Calculated properties

oxygen vacancy (V_O) in the vicinity of the SiO2/Si(001) interface, 1.3 Å into the amorphous SiO2 from interface 1, total charge +1, reaction: Si-H-Si → Si-Si + H on a nearby anion; r2SCAN + harmonic transition-state theory (remark: one path at one site in one model; the products have a lower arrangement; only H's modes are counted; no tunnelling; not checked against measurements); kinetic isotope effect on the reverse rate, hydrogen over deuterium (at 125 °C): 4.2; kinetic isotope effect on the reverse rate, hydrogen over deuterium (at 400 °C): 2.5
amorphous Al2O3 with 7.2×10¹⁴ OH/cm², reaction O-H* + MoO2Cl2 → O-MoO2Cl* + HCl at a full inhibitor layer of butylamine (bound by BuNH2 + OH* → C4H10N* + H2O; 3.6 per nm²), less one molecule per cell,, 1.11 nm² periodic slab model; r2SCAN+rVV10 (remark: an unconfirmed saddle; one patch of a glass that a learned potential made; the slab has a lower form); reacting H-Cl distance at the transition state: 1.45 Å; reacting Mo-O distance at the transition state: 1.95 Å; reacting O-H distance at the transition state: 1.34 Å; reacting Mo-Cl distance at the transition state: 3.01 Å
gas-phase reaction CH3CHO → CH3 + HCO; ωB97M(2)//PBE0-D3(BJ); reaction enthalpy at 298 K: 356.5 kJ/mol
a-InGaZnO (In:Ga:Zn = 3:1:1), nearest metal to an H on metal at an O vacancy holding one H (charge -1; with two electrons trapped on metals); LAK ΔSCF on r2SCAN geometries (remark: not checked against measurements; a learned potential made the glass; without the cell's charged background, about 0.2 eV higher per unit of positive charge; most sites may ionize in a larger cell; most sites are probably less stable than at charge +1); core-level Zn 2p binding-energy shift (relative to its element's mean in the defect-free film, mean over 5 sites where that is Zn): 0.02 eV; core-level Zn 2p binding-energy shift (relative to its element's mean in the defect-free film, lowest of 5 sites where that is Zn): -0.39 eV; core-level Zn 2p binding-energy shift (relative to its element's mean in the defect-free film, highest of 5 sites where that is Zn): 0.86 eV
H/Si(110) (1 ML, one H on each top Si), C atom (in C2H5; bonded to 2 H and C, and to Si of the surface) of reacted C2H4 (turned into C2H5 (with H from the slab, on Si)), surface coverage 0.80 nm⁻²; PBEsol ΔSCF on r2SCAN+rVV10 geometries (remark: not checked against measurements; other products may be lower); core-level C 1s binding-energy shift (relative to C bonded to 2 H and C in gaseous C2H4): -2.29 eV
carbon-doped oxide (SiCOH) with one CH3 per Si (amorphous Si22C22O33H66 model), one CO molecule, static, min.-energy site, 1 cell, d(center–nearest atom) = 2.31 Å in pristine glass, min. contact d(O···H) = 2.62 Å; r2SCAN+rVV10 (remark: the glass is a bond-switching model); harmonic wavenumber of the guest with the glass held still (highest mode): 2170 cm-1; harmonic wavenumber of the guest with the glass held still (2nd highest mode): 140 cm-1; harmonic wavenumber of the guest with the glass held still (3rd highest mode): 90 cm-1; harmonic wavenumber of the guest with the glass held still (4th highest mode): 80 cm-1; harmonic wavenumber of the guest with the glass held still (5th highest mode): 50 cm-1; harmonic wavenumber of the guest with the glass held still (6th highest mode): 40 cm-1
unsupported (111) nanosheet comprising 3 cationic layers of orthorhombic Pca21-HfO2, polar axis [001], H2O-covered surfaces (4 H2O/45 Å² each); r2SCAN+rVV10 (remark: not checked against measurements); mean cation Bader charge in cation layer 1 (counted from the polarization's positive face): 2.66 e; mean cation Bader charge in cation layer 2 (counted from the polarization's positive face): 2.67 e; mean cation Bader charge in cation layer 3 (counted from the polarization's positive face): 2.67 e
otherwise H-covered 4H-SiC(000-1) with bilayer steps, reaction N2(g) → N2* (addition to dangling bonds; one N atom bonds to each site) at an atom of a step's edge and the lower terrace's nearest (bare Si and bare C), 2.62 nm² cell; RPBE//r2SCAN+rVV10 (remark: not checked against measurements; one of the step's bonds has already formed); adsorption energy before reaction (negative if bound): 0.05 eV